First-principles data

Within phonons alone in r2SCAN, at 300 K, Zr2TaC2 (space group C2/m) is found to have a mean free path of conduction electrons at 300 K with the r2SCAN meta-GGA of 12.0 nm.